{"compound": "Ag2Se(10-1)", "space_group": "P21/c", "method": "DFT (r2SCAN)", "surface energy [J/m²]": 0.31}
{"compound": "Fe3Co4Si(321)", "space_group": "Im-3m", "method": "DFT (r2SCAN)", "surface energy [J/m²]": 2.77}
{"compound": "YIn7Ge7O24(CO4)", "space_group": "P1", "system": "(10-1) surface", "method": "DFT (r2SCAN)", "surface energy [J/m²]": 0.95}
{"compound": "Bi2SeS2(0001)", "space_group": "P321", "method": "r2SCAN+rVV10", "surface energy [J/m²]": 0.11}